{"formula": "beta-trisilicon tetranitride", "case": "Ir interstitial (Ir_i), net spin moment: 2 μB for charge +1, 1 μB for charge 0", "xc": "HISS", "generalized coordinate change ΔQ, charge states +1/0 [amu^½ Å]": 8.13, "ΔR_max between charge states +1 and 0 [Å]": 0.56}
{"formula": "Os (osmium)", "sg": "No. 194", "case": "free-standing [0001] NW (diameter 1 nm), periodic cell of 24 atoms, current parallel to the wire, at 300 K", "xc": "DFT-r2SCAN", "remark": "not checked against measurements; magnetic here, unlike the bulk, perhaps spuriously; functionals differ widely on its moments", "ballistic conductance G_b [G₀]": 9.63, "Sharvin conductance per unit cross section G_Sh/A [×10¹⁵ S/m²]": 0.956, "ballistic conductance per unit area normalised by its bulk value": 0.665, "σ/σ_bulk (same constant τ)": 0.284, "majority-spin ballistic conductance fraction G_maj/(G_maj + G_min) [%]": 53}
{"formula": "O vacancy in a-InGaZnO4", "case": "independent structural model 5 with 168 atoms", "xc": "HSE06 + transition-state theory with r2SCAN prefactors", "remark": "a learned potential made the glass; not checked against measurements; corrected for the glass's own relaxation", "log₁₀ D_eff (cm² s⁻¹) at 100 °C, accounting for trapping in charge state 0, with the Fermi level at the conduction-band minimum": -17.5, "log₁₀ D_eff (cm² s⁻¹) at 200 °C, accounting for trapping in charge state 0, with the Fermi level at the conduction-band minimum": -14.1, "log₁₀ D_eff (cm² s⁻¹) at 300 °C, accounting for trapping in charge state 0, with the Fermi level at the conduction-band minimum": -11.9, "log₁₀ D_eff (cm² s⁻¹) at 400 °C, accounting for trapping in charge state 0, with the Fermi level at the conduction-band minimum": -10.4}
{"formula": "reaction CHF2CF2CH2F(g) + e⁻ → CHF2CF2(g) + CH2F⁺(g) + 2e⁻", "case": "parent molecule: 1,1,2,2,3-pentafluoropropane", "xc": "PBE0-D3(BJ)//ωB97X-D3(BJ)", "minimum energy thermochemically required for the reaction at 0 K [eV]": 12.98}
{"formula": "a-Al2O3 slab with 7.2 surface OH per nm²", "case": "reaction Mo(MeCp)(CO)2(NO) → Mo(MeCp)(CO)(NO)* + CO (Mo(MeCp)(CO)2(NO) = dicarbonyl(methylcyclopentadienyl)(nitrosyl)molybdenum) at a full inhibitor layer of (dimethylamino)trimethylsilane (bound by SiMe3(NMe2) + H* → SiC3H9* + C2H7N; 2.7 per nm²), cell footprint 1.11 nm²", "xc": "optB88-vdW//r2SCAN+rVV10", "remark": "not checked against measurements; an unconfirmed saddle; one patch of a glass that a learned potential made; the slab has a lower form", "ΔE‡ relative to the separated reactants [eV]": 1.73, "ΔE‡ (from the adsorbed state) [eV]": 2.67, "shift of the transition-state energy by the inhibitor, inhibited less uninhibited surface, each at its best site [eV]": 1.69}
{"formula": "the reaction SiF3I* → SiF3* + I* on Si-terminated hexagonal MoSi2(10-11)", "xc": "harmonic transition-state theory on rev-vdW-DF2", "remark": "this method missed its lab check on barriers; the surface itself rearranges", "log10 of the reverse rate constant in s⁻¹ at 300 °C, per site at unit coverages": -1.4}
{"formula": "zincite (zinc(II) oxide)", "case": "Na substitutional on Zn (Na_Zn)", "xc": "DFT-HSE06", "remark": "a lower state may be missing; a further charge may be stable; not checked against measurements", "highest stable defect charge state [e]": 0.00, "lowest stable charge state q [e]": -1}
{"formula": "antipolar orthorhombic (Pbca) ZrO2 with Si on 12.5% of the cation sites, with the dopants clustered on neighbouring sites", "case": "relaxed lattice, Zr28Si4O64 simulation cell", "xc": "r2SCAN+rVV10", "remark": "not checked against measurements; the monoclinic phase is strongly distorted", "E − E_mono [meV per formula unit]": 76.6}
{"formula": "Y5Ir3", "sg": "No. 193", "case": "relaxed using the r2SCAN functional", "xc": "r2SCAN + Boltzmann transport with a constant mean free path", "remark": "this method missed its lab check; the structure isn't fully relaxed; the mean Hall coefficient's sign depends on the scattering that is assumed; the bands' parts of the mean Hall coefficient nearly cancel, so unequal scattering could change even its sign", "ordinary low-field Hall coefficient R_H for B ∥ a at 295 K (negative for electrons) [×10⁻¹⁰ m³/C]": -5.86, "295 K low-field ordinary Hall coefficient (B along c, electrons negative, holes positive) [×10⁻¹⁰ m³/C]": 0.295, "orientation-averaged normal Hall coefficient at 295 K (low field, negative for n-type conduction) [×10⁻¹⁰ m³/C]": -3.81}
{"formula": "alpha-germanium monoselenide", "case": "Na substitutional on Ge (Na_Ge)", "xc": "r2SCAN+rVV10", "net atomic charge of Na from Bader analysis, defect charge state -1 [e]": 0.85}
{"formula": "SiI3N(C(CH3)(NCH3))(CH3)* → Me-amd* + SiI3* on the Si-terminated CoSi2(111) surface", "case": "Me-amd: N,N'-dimethylacetamidinate", "xc": "rev-vdW-DF2", "remark": "not checked against measurements; a lower, chelated state may have been missed", "surface reaction energy ΔE, each adsorbate in its own cell [eV]": -1.61}
{"formula": "interstitial hydrogen near the Si3N4/Si(111) heterointerface", "case": "depth of 3.3 Å in amorphous Si3N4 from interface 1, 1 N neighbor(s) in charge state +1, 1 Si neighbor(s) in charge state -1", "xc": "DFT-HSE06", "remark": "one site in one model; shallow levels aren't counted", "single stable charge state over the full range of E_F in the Si gap [e]": 1}
{"formula": "clean (110) surface of tungsten", "case": "C atom (bonded to 3 H and C) of intact adsorbed MeCHO, surface coverage 0.88 nm⁻²", "xc": "r2SCAN ΔSCF on r2SCAN+rVV10 geometries", "remark": "its lab check passed, but had no case like this", "C 1s binding energy (referenced to the Fermi level, calibrated to one measured line) [eV]": 284.76}
{"formula": "diamond cubic elemental silicon", "sg": "No. 227", "case": "Na interstitial (Na_i), lowest-energy structure on the migration pathway", "xc": "DFT-PBEsol", "remark": "the same calculation in r2SCAN missed its lab check", "relaxation volume for q = +1, E_F at the VBM [Å³]": 14.8, "trace of the relaxation volume tensor for q = +1, E_F at the CBM [Å³]": 11.8}
{"formula": "CHNH* → CNH* + H* on Al/Ni-terminated NiAl(110)", "xc": "r2SCAN+rVV10//rev-vdW-DF2", "remark": "not checked against measurements", "surface reaction energy ΔE, each adsorbate in its own cell [eV]": 0.16}
{"formula": "ZrB2", "sg": "P6/mmm", "case": "dissolved Ru, rich limits set by the pure elements or spontaneous vacancies, ignoring other compounds", "xc": "RPBE on r2SCAN geometries", "remark": "the same calculation in r2SCAN missed its lab check; may not be converged with the cell's size; this route is in doubt", "equilibrium activation energy Q for diffusion via Zr vacancies in the Zr-rich limit, measured from its lowest-energy site [eV]": 9.53, "B-rich equilibrium activation enthalpy of diffusion via V_Zr, with its most stable site as the zero of energy [eV]": 6.33}